First-principles data

compound & case & method & remark & molecular adsorption energy (negative if bound) [eV] \\
\hline
amorphous SiO$_{2}$ surface bearing 4.1 OH groups per nm² & Mo(CO)6 adsorbed on a full inhibitor layer of 2,2,6,6-tetramethyl-3,5-heptanedione (enol) (bound by Hthd + OH* → C11H19O2* + H2O; 1.4 per nm²), 1.45 nm² cell & r2SCAN+rVV10 & not checked against measurements; one patch of a glass that a learned potential made; the reference layer relaxed to a lower form; the slab has a lower form & -0.54 \\
amorphous Si$_{3}$N$_{4}$, surface groups: 4.3 NH$_{2}$/nm² + 4.3 NH/nm² & MoO2Cl2 adsorbed on a full inhibitor layer of benzenethiol (bound by PhSH + NH2* → C6H5S* + NH3; 3.4 per nm²), 1.16 nm² cell & rev-vdW-DF2//r2SCAN+rVV10 & not checked against measurements; one patch of a glass that a learned potential made; the slab has a lower form & -0.41 \\
bare Ru(0001) slab & bis(ethylcyclopentadienyl)ruthenium adsorbed on a full inhibitor layer of butanoic acid (bound by nPrCOOH → C4H7O2* + ½ H2; 6.3 per nm²), less one molecule per cell,, 1.57 nm² cell & optB88-vdW//r2SCAN+rVV10 & not checked against measurements & -0.69 \\
amorphous Ta2O5 with 4.7 OH per nm² & H2O adsorbed on a full inhibitor layer of aniline (bound by aniline + OH* → C6H6N* + H2O; 3.9 per nm²), 1.27 nm² cell & rev-vdW-DF2//r2SCAN+rVV10 & r2SCAN+rVV10 missed its lab check on layers' densities and losses; one patch of a glass that a learned potential made; the slab has a lower form & -0.79 \\
TiN(111), with a full layer of O in the places of the next N, and H on one O in three & tetrakis(dimethylamido)molybdenum adsorbed, 0.93 nm² cell & rev-vdW-DF2//r2SCAN+rVV10 & not checked against measurements; a lower, reacted state exists & -1.02 \\
amorphous TiO$_{2}$ surface bearing 4.1 OH groups per nm² & RuO4 adsorbed, 1.46 nm² cell & optB88-vdW//r2SCAN+rVV10 & not checked against measurements; one patch of a glass that a learned potential made & -0.60 \\
bare Cu(111) slab & bis(ethylcyclopentadienyl)ruthenium adsorbed on a full inhibitor layer of 3-hexyne (bound by hexyne → C6H9* + ½ H2; 2.7 per nm²), 1.48 nm² cell & r2SCAN+rVV10 & not checked against measurements & -0.67 \\
Cu$_{2}$O(100) model of the Cu native oxide, with 5.6 bridging OH sites per nm² & bis(ethylcyclopentadienyl)ruthenium adsorbed on a full inhibitor layer of acetylacetone (enol) (bound by Hacac + OH* → C5H7O2* + H2O; 2.8 per nm²), less one molecule per cell,, 1.43 nm² cell & optB88-vdW//r2SCAN+rVV10 & not checked against measurements & -1.11 \\
amorphous HfO$_{2}$ surface bearing 6.7 OH groups per nm² & HfI4 adsorbed on a full inhibitor layer of butylphosphonic acid (bound by BuPO3H2 + OH* → PC4H10O3* + H2O; 3.3 per nm²), less one molecule per cell,, 1.19 nm² cell & rev-vdW-DF2//r2SCAN+rVV10 & not checked against measurements; one patch of a glass that a learned potential made & -1.28 \\
bare W(110) slab & (cyclopentadienyl)tris(dimethylamido)hafnium adsorbed on a full inhibitor layer of C6H6 (bound by C6H6 → C6H5* + ½ H2; 2.7 per nm²), 1.48 nm² cell & r2SCAN+rVV10 & not checked against measurements & -0.91 \\
amorphous Al$_{2}$O$_{3}$ surface bearing 7.2 OH groups per nm² & HfCl4 adsorbed on a full inhibitor layer of ethanol (bound by EtOH + OH* → C2H5O* + H2O; 5.4 per nm²), less one molecule per cell,, 1.11 nm² cell & rev-vdW-DF2//r2SCAN+rVV10 & not checked against measurements; one patch of a glass that a learned potential made; the slab has a lower form & -1.27 \\
bare Mo(110) slab & HfCl4 adsorbed on a full inhibitor layer of trimethoxy(propyl)silane (bound by Si(nPr)(OMe)3 → SiC5H13O2* + CH2O* + ½ H2; 2.0 per nm²), 1.54 nm² cell & r2SCAN+rVV10 & not checked against measurements; it binds more strongly between the inhibitors & -0.49 \\
hydroxylated monoclinic ZrO2(-111), with 4.5 bridging OH per nm² & MoO2Cl2 adsorbed on a full inhibitor layer of bis(dimethylamino)dimethylsilane (bound by SiMe2(NMe2)2 + H* → SiC4H12N* + C2H7N; 2.3 per nm²), less one molecule per cell,, 1.33 nm² cell & HSE06-D3(BJ)//r2SCAN+rVV10 & not checked against measurements & -3.01 \\
Si(100)-(2×1):H with one H per dimer atom & GeH4 adsorbed, 1.18 nm² cell & rev-vdW-DF2//r2SCAN+rVV10 & not checked against measurements & -0.20 \\